1. Si$_{3}$H, isolated sheet: GGA-PBE electron affinity 3.71 eV
2. lutetium tantalate [Pc], (010) slab, film thickness 5.0 Å: revPBE electron affinity 3.04 eV
3. TaSiC$_{2}$ [R3m], (11$\bar{2}$0) slab, film thickness 6.4 Å: r2SCAN meta-GGA electron affinity 4.04 eV
4. Ge$_{2}$PBr [Pmn2$_{1}$], isolated sheet, 1L: HSE06@PBE electron affinity 4.00 eV
5. GeSb$_{2}$SeTe$_{3}$, isolated sheet: DFT-LDA (remark: doubtful) electron affinity 4.34 eV
6. In$_{2}$GaSb$_{2}$As [Cm], (010) slab, film thickness 6.7 Å: GGA-PBE electron affinity 4.36 eV
7. chalcopyrite copper gallium sulfide, (110) slab, film thickness 5.7 Å: revPBE electron affinity 4.31 eV
8. platinum disulfide [P$\bar{3}$m1], isolated sheet, 1L: PBE+D3(BJ) electron affinity 4.58 eV
9. zinc-blende magnesium selenide, (110) slab, film thickness 8.4 Å: GGA-PBEsol electron affinity 3.54 eV
10. InGaAsBi [R3m], (11-20) surface, 8.8 Å film: r2SCAN meta-GGA electron affinity 3.77 eV
11. CdZn$_{2}$O$_{3}$ [Imm2], (010) slab, film thickness 20.4 Å: GGA-PBE electron affinity 5.55 eV
12. arsenopyrite iron arsenic sulfide, (010) slab, film thickness 5.6 Å: GGA-PBE (remark: doubtful) electron affinity 4.66 eV